Simulation summary

crystal, symmetry, system, method, remark, result
Ga6S6Te2Se, C2/m, -, rMS-RPBEl, doubtful: it includes the strain energy of another functional's geometry, energy of mixing from Ga2S2Te and Ga2S2Se in the R-3m structure 9.104 meV/atom
RuTlF6, R-3m, -, HISS, -, calculated band gap 3.73 eV
SnRh, P-3m1, -, DFT (PBEsol), -, density of states within about 0.4 eV of the Fermi level 0.418 states/eV per atom
Al2Zr3O(001) surface, P4_132, 5.5 Å thick layer, optPBE-vdW, -, electron affinity 3.58 eV